Hf2Pd5Pt5 (space group C2/m) was studied in r2SCAN, where its mean Bader basin volume (Hf) equals 11.6 Å³, its mean Bader basin volume (Pd) equals 15.3 Å³ and its mean Bader basin volume (Pt) equals 17.8 Å³. Cs3PdF5 (space group P4/mbm) was studied in r2SCAN, where its mean Bader basin volume (Cs) equals 34.6 Å³, its mean Bader basin volume (Pd) equals 21.3 Å³ and its mean Bader basin volume (F) equals 16.2 Å³. Within r2SCAN, Ti6Nb2Mo (space group P-3m1) is found to have a mean Bader basin volume (Ti) of 13.4 Å³, a mean Bader basin volume (Nb) of 23.0 Å³ and a mean Bader basin volume (Mo) of 28.1 Å³. Li2Sr3In (space group P-3m1) was studied in r2SCAN, where its mean Bader basin volume (Li) equals 5.4 Å³, its mean Bader basin volume (Sr) equals 27.7 Å³ and its mean Bader basin volume (In) equals 84.4 Å³. Within r2SCAN+rVV10, K3GdAt6 (space group C2) is found to have a mean Bader basin volume (K) of 23.0 Å³, a mean Bader basin volume (Gd) of 19.4 Å³ and a mean Bader basin volume (At) of 63.8 Å³. ZrAsP (space group Pnma) was studied in r2SCAN, where its mean Bader basin volume (Zr) equals 13.2 Å³, its mean Bader basin volume (As) equals 19.1 Å³ and its mean Bader basin volume (P) equals 22.2 Å³. Within r2SCAN+rVV10, C18H13F3INO2 (space group P-1) is found to have a mean Bader basin volume (C) of 9.6 Å³, a mean Bader basin volume (H) of 6.4 Å³, a mean Bader basin volume (O) of 14.0 Å³, a mean Bader basin volume (N) of 14.6 Å³, a mean Bader basin volume (I) of 45.3 Å³ and a mean Bader basin volume (F) of 14.9 Å³. ZrCo2Cu (space group P4/mmm) was studied in r2SCAN, where its mean Bader basin volume (Zr) equals 12.2 Å³, its mean Bader basin volume (Co) equals 13.4 Å³ and its mean Bader basin volume (Cu) equals 13.2 Å³.